With r2SCAN+rVV10, we obtain for the trigonal NaInSb (10-10) surface [P-3m1] a surface energy of 0.53 J/m2.